In6PbSr2 (space group P-3m1) was studied in DFT-PBEsol (remark: without LO-TO splitting), where its highest-frequency Γ mode without LO–TO splitting equals 144 1/cm.